Crystal	Symmetry	Case	Theory	Result
RbBC7	P-6m2	-	r²SCAN+rVV10	bulk modulus 106 GPa
Cr₉Cd₃S₁₆	Cmc2₁	-	r2SCAN meta-GGA	cell volume per atom 19.0 Å³ per atom
Ta₃InN₆	C2/m	-	r2SCAN meta-GGA	cell volume per atom 16.2 Å³ per atom
MoIn₃O₆	R3	-	HSEsol	magnetization M 0.00 μ_B/atom
BeCu₂O₃	I-4m2	-	r²SCAN+U	cell volume per atom 9.4 Å³ per atom
Mg4CoFe10O20	C2/c	-	r²SCAN+U	magnetization M 0.09 μ_B/atom
GaY₄N₅	R-3m	-	r2SCAN meta-GGA	cell volume per atom 15.2 Å³ per atom
osmium(VI) oxide	P2₁/c	-	r²SCAN+rVV10	mass density 8.92 g cm⁻³; cohesive energy 5.28 eV atom⁻¹; DOS at the Fermi level 0.425 per eV per atom
BaHfSe3	Pnma	-	DD-RSH-CAM with spin-orbit coupling	theoretical E_g^dir − E_g (DD-RSH-CAM) 0.00 eV
Zn₂NaPo₂	C2/m	spin-paired calculation	r2SCAN meta-GGA	cell volume per atom 33.5 Å³ per atom
MoNi₂O₆	P6₃22	-	r²SCAN+U	theoretical smallest direct band-gap energy E_g,dir 1.68 eV
Ni₅Ba₁₀O₁₇	C2/m	-	r2SCAN meta-GGA	mass density 6.26 g cm⁻³; energy above the convex hull of competing phases 13 meV per atom; cohesive energy 5.11 eV atom⁻¹; DOS at the Fermi level 0.21 per eV per atom
La₂Sr₃As₄	Pnma	spin-paired calculation	r2SCAN meta-GGA	mass density 5.22 g cm⁻³; cohesive energy 4.27 eV atom⁻¹
Be₇Zn₇Se₁₀S₄	Fdd2	-	r2SCAN meta-GGA	formation enthalpy -0.94 eV atom⁻¹
tetraphosphorus nonaoxide	Pnma	-	r²SCAN+rVV10	cell volume per atom 12.6 Å³ per atom
AlAuMn₂	F-43m	-	r2SCAN meta-GGA	largest atomic magnetic moment 3.88 μ_B; μ_0M_s 0.00 T; magnitude of the spin polarisation of the Fermi-level density of states 3 %; lowest energy among non-FM spin configurations, referenced to FM -270 meV per magnetic atom